Simulation summary

PrInO₃ (No. 62)
functional: DFT (r2SCAN)
root mean square displacement (RMSD) of Pr along the crystallographic a axis at 298 K: 0.068 Å
rms displacement of Pr along the b axis at 298 K: 0.078 Å
root-mean-square displacement of praseodymium along the c axis at 298 K: 0.074 Å
root mean square displacement (RMSD) of In along the crystallographic a axis at 298 K: 0.062 Å
rms displacement of In along the b axis at 298 K: 0.064 Å
root-mean-square displacement of indium along the c axis at 298 K: 0.064 Å

orthorhombic NdBO₃
functional: DFT (r2SCAN)
specific heat capacity at constant volume c_V (T = 298 K): 0.406 J/g·K

Zn₂FeSbO₆ (No. 146)
functional: r2SCAN+U and HSE06
maximum polar LO phonon wavenumber: 724 cm⁻¹

ZnGeN2 (P21/c), electrons
functional: r2SCAN + spin-orbit coupling
S at carrier concentration 1e+18 cm⁻³ and T = 900 K: -436 uV/K
S at carrier concentration 1e+19 cm⁻³ and T = 900 K: -244 uV/K
S at carrier concentration 1e+20 cm⁻³ and T = 900 K: -91 uV/K